Computed values

Au3Sn2Ge2 in No. 12 / r²SCAN / field gradient Vzz (Sn): 13.7 ×10²¹ V/m² / field gradient's asymmetry (Sn): 0.31 / field gradient Vzz (Ge): 10.4 ×10²¹ V/m² / field gradient's asymmetry (Ge): 0.66 / quadrupole coupling size (Ge): 49.2 MHz / highest NQR line (Ge): 7.90 MHz
KGaSb in No. 59 / r2SCAN+rVV10 / electrons per atom (filled shells, K 3p): 6.0 / band centre from the Fermi level (filled shells, K 3p): -15.76 eV / electrons per atom (filled shells, Ga 4s): 1.5 / band centre from the Fermi level (filled shells, Ga 4s): -5.87 eV / electrons per atom (filled shells, Ga 4p): 1.9 / electrons per atom (filled shells, Sb 5s): 1.6
BaGaAsF in No. 129 / r²SCAN / electrons per atom (filled shells, As 4s): 1.6 / band centre from the Fermi level (filled shells, As 4s): -11.33 eV / electrons per atom (filled shells, As 4p): 3.8 / band centre from the Fermi level (filled shells, As 4p): -3.66 eV / electrons per atom (filled shells, F 2p): 5.7 / band centre from the Fermi level (filled shells, F 2p): -6.78 eV
SnGe4O9 in C2 / r2SCAN shifted to the HSE06 gap / refractive index at long wavelengths: 1.90 / electronic permittivity: 3.60 / refractive index at 589 nm: 1.94 / birefringence at long wavelengths: 0.053 / birefringence at 589 nm: 0.057 / Abbe number: 30
Y6Pd5Ga in No. 65 / r²SCAN / mean Bader basin volume (Y): 15.8 Å³ / mean Bader basin volume (Pd): 27.9 Å³ / mean Bader basin volume (Ga): 26.1 Å³
TlNbOCl4 in No. 61 / r2SCAN+rVV10 / electrons per atom (filled shells, Tl 6s): 2.0 / band centre from the valence band top (filled shells, Tl 6s): -2.67 eV / electrons per atom (filled shells, Tl 6p): 0.5 / band centre from the valence band top (filled shells, Tl 6p): -2.21 eV / electrons per atom (filled shells, Nb 4d): 2.8 / band centre from the valence band top (filled shells, Nb 4d): -3.47 eV
Y3BiRu4O14 in No. 166 / HSE06 / computed band gap: 1.5 eV
CaIr4Ge2 in No. 136 / r²SCAN / interband ε2 (0.5 eV): 27 / interband ε2 (0.75 eV): 24 / interband ε2 (1 eV): 22 / interband ε2 (1.25 eV): 25 / interband ε2 (1.5 eV): 24 / interband ε2 (2 eV): 24